- CH3C(CH3)CH3 adsorbate on Ru(10-15): rev-vdW-DF2 minimum adsorbate–surface C–Ru distance 2.13 Å, minimum adsorbate–surface H–Ru distance 1.88 Å, longest C-C bond length in the adsorbate 1.51 Å, C-H bond length of the adsorbed species 1.19 Å
- aqueous conversion of [Ba(C2H3O2)(H2O)7]⁺ (distorted dodecahedral, singlet, ligand bound by 1 carboxyl O) to [Ba(C2H3O2)(H2O)5]⁺ (pentagonal bipyramidal, singlet, ligand bound by 2 carboxyl O), balanced by liquid water; ligand, in any protonation state: acetate: r²SCAN-D4/SMD//B3LYP-D4 with no outer waters (remark: not checked against measurements) change in standard Gibbs free energy at 25 °C 1.7 kJ/mol
- electron-impact ion-pair formation from gas-phase IrOF4 giving O⁺ and IrF4⁻: CCSD(T)//ωB97X-D3(BJ) (remark: not checked against measurements; a large triples correction) thermochemical reaction threshold ΔE(0 K) 11.93 eV
- RhCl(PF3)2* dissociation to Rh(PF3)2* + Cl* on Cl/Rh(111) with an initial coverage of 2.5 Cl atoms/nm², 1.57 nm² cell: optB88-vdW//rev-vdW-DF2 (remark: the same calculation in rev-vdW-DF2 missed its lab check on clean surfaces' barriers; it may split as it lands) activation energy (Ea) relative to the adsorbed reactant state 0.12 eV